1. interstitial Cu at the Σ19 (331)[1-10] symmetric tilt grain boundary in diamond-cubic Si, charge +1, one solute atom per 0.97 nm²: GGA-PBEsol (remark: not checked against measurements; no finite-size charge correction) segregation energy at the most stable site, relative to an interstitial site in bulk Si (negative = favorable segregation) -0.15 eV